Q: What does SCC-DFTB (tight binding) give for the (0001) face of 4H-Ag in P6₃/mmc (t_film = 16.3 Å)?
A: The specific surface energy is 1.1 J/m².
When Ag (Fm-3m) is measured, the mean surface energy is 1.14 J/m² (crystal-vapor).

Q: What does PET-OMat-S (machine-learned potential) give for the (110) face of TiNbRu₂ in P4/mmm (t_film = 8.7 Å)?
A: The specific surface energy is 2.3 J/m².

Task: estimate the PBE result for the (010) face of TiTaSi₂ in Immm (t_film = 6.8 Å).
Answer: specific surface energy 1.4 J/m²

Task: estimate the PBEsol result for the (111) face of L12 Ni₃Si (t_film = 8.1 Å) (remark: doubtful: it includes the strain energy of another functional's geometry).
Answer: specific surface energy 2.3 J/m²

Task: estimate the SCAN result for the (112̄0) face of Al₂GaAs₃ in P3m1 (t_film = 8.0 Å) (remark: doubtful: it includes the strain energy of another functional's geometry).
Answer: specific surface energy 0.8 J/m²

Q: What does PBEsol give for the (110) face of TiO₂(B) (t_film = 7.1 Å)?
A: The specific surface energy is 0.6 J/m².
Experimentally, TiO2 (rutile, P42/mnm) has a mean surface energy of 2.2 J/m² (anhydrous surface).

Task: estimate the EAM (force field) result for the (0001) face of dhcp Al (t_film = 7.1 Å).
Answer: specific surface energy 0.9 J/m²
In experiments on Al (Fm-3m), the mean surface energy is 1.14 J/m² (at 23-32% of melting temperature, possibly oxidized surface, void annealing).

Task: estimate the PBEsol result for the (010) surface of PbSn3O8 in Cmmm (6.8 Å film).
Answer: specific surface energy 0.9 J/m²

Q: What does MACE-MPA-0 (machine-learned potential) give for the (110) surface of NbRu2Al in Fm-3m (4.3 Å film)?
A: The specific surface energy is 2.3 J/m².

Q: What does PBEsol give for the (010) surface of RhIrO4 in Cmmm (12.7 Å film)?
A: The specific surface energy is 1.4 J/m².

Task: estimate the PBE result for the (110) surface of YInN2 in P4/mmm (4.8 Å film) (remark: doubtful: it includes the strain energy of another functional's geometry).
Answer: specific surface energy 0.7 J/m²

Task: estimate the PBEsol result for the (100) face of NiPt in C2/m (t_film = 8.7 Å) (remark: doubtful: it includes the strain energy of another functional's geometry).
Answer: specific surface energy 2.3 J/m²

Task: estimate the LDA result for the (010) surface of TaNbW2O8 in Cmmm (10.4 Å film).
Answer: specific surface energy 1.7 J/m²

Q: What does LDA give for the (110) face of TaNbRu₂ in P4/mmm (t_film = 6.4 Å) (remark: doubtful: it includes the strain energy of another functional's geometry)?
A: The specific surface energy is 2.9 J/m².

Task: estimate the PBE result for the (110) face of B2 CoFe (t_film = 7.9 Å) (remark: doubtful: it includes the strain energy of another functional's geometry).
Answer: specific surface energy 2.3 J/m²

Task: estimate the LDA result for the (0001) face of alpha-quartz GeO₂ in P3₁21 (t_film = 7.7 Å) (remark: doubtful: it includes the strain energy of another functional's geometry).
Answer: specific surface energy 0.8 J/m²

Task: estimate the PBEsol result for the (111) face of L12 AuPd₃ in Pm3̄m (t_film = 4.5 Å).
Answer: specific surface energy 1.5 J/m²

Task: estimate the PBEsol result for the (101̄0) face of delta-Ni₂Al₃ (t_film = 7.0 Å) (remark: doubtful: it includes the strain energy of another functional's geometry).
Answer: specific surface energy 2.4 J/m²

Q: What does PW91 give for the (110) face of rock-salt TiN in Fm3̄m (t_film = 8.9 Å) (remark: doubtful: it includes the strain energy of another functional's geometry)?
A: The specific surface energy is 2.6 J/m².

Task: estimate the r2SCAN result for the (311) face of Cu in Fm3̄m (t_film = 4.3 Å) (remark: doubtful: it includes the strain energy of another functional's geometry).
Answer: specific surface energy 1.8 J/m²
Experimentally, Cu (Fm-3m) has a mean surface energy of 1.67 J/m².

Q: What does BLYP give for the (100) face of rutile WO₂ (t_film = 12.4 Å) (remark: doubtful: it includes the strain energy of another functional's geometry)?
A: The specific surface energy is 1.5 J/m².

Task: estimate the PBEsol result for the (112̄0) face of SnSiC₂ in R3m (t_film = 10.0 Å).
Answer: specific surface energy 2.0 J/m²

Q: What does r2SCAN give for the (010) face of TiMo in Cmmm (t_film = 4.6 Å)?
A: The specific surface energy is 2.4 J/m².

Task: estimate the PBEsol result for the (0001) face of hexagonal Gd₂O₃ (t_film = 17.5 Å).
Answer: specific surface energy 0.9 J/m²

Task: estimate the PBEsol result for the (110) face of CaB₆ in Pm3̄m (t_film = 5.8 Å).
Answer: specific surface energy 3.0 J/m²

Q: What does MACE-MPA-0 (machine-learned potential) give for the (001) surface of rock-salt YAs in Fm-3m (8.7 Å film)?
A: The specific surface energy is 0.7 J/m².

Q: What does PBEsol give for the (001) face of rutile SnO₂ (t_film = 4.8 Å)?
A: The specific surface energy is 2.2 J/m².

Task: estimate the PBEsol result for the (112̄0) face of CuPt-ordered In₂AsSb in R3m (t_film = 11.1 Å).
Answer: specific surface energy 0.4 J/m²

Q: What does MACE-MPA-0 (machine-learned potential) give for the (100) face of BaNi₂P₂ in I4/mmm (t_film = 7.9 Å)?
A: The specific surface energy is 0.9 J/m².

Task: estimate the PBE result for the (010) surface of RuCoCuAl3 in Amm2 (6.2 Å film).
Answer: specific surface energy 1.7 J/m²

Task: estimate the PBEsol result for the (001) face of PbBi in Fm3̄m (t_film = 12.8 Å).
Answer: specific surface energy 0.3 J/m²

Q: What does PBE give for the (112̄0) face of PtTe in R3̄m (t_film = 4.0 Å)?
A: The specific surface energy is 0.7 J/m².